Ti-Bi compound Ti₃Bi (space group C2, #5); r2SCAN; lattice constant a: 11.95 Å; lattice constant b: 10.55 Å; c-axis lattice parameter: 5.613 Å
H₆CdI₂C₂N₂O₂ (space group P1̄, #2), P substitutional on C, sublattice concentration 1/4; HSE06+D3(BJ); computed largest eigenvalue gap in the neighborhood of the Fermi level: 2.143 eV; computed HOMO-LUMO energy gap ΔEHL: 2.143 eV; cell spin magnetic moment: 1 μB; largest local spin magnetic moment μ_spin: 0.246 μB